According to PET-OMAD, anharmonic (SCPH), on a structure that the potential relaxed and DFT didn't, Ti3GaN (space group Cmcm) (temperature: 300) has a static frequency of the softest supercell mode at 300 K from SCPH with an MLIP of 71 1/cm, a static ω of the softest cell-doubling phonon (T = 300 K, SCPH, ML potential) of 80 1/cm, a lattice anharmonicity σ for thermal plus zero-point displacements at 300 K by SCPH with a machine-learning force field of 0.16, a vibrational free energy F_vib at T = 300 K (SCPH, ML potential) of 23.2 meV atom⁻¹, a dynamical stabilization temperature (SCPH, machine-learned potential) of 0.0 K and a lattice anharmonicity σ at 300 K (SCPH with a machine-learned force field, zero-point effects omitted) of 0.14.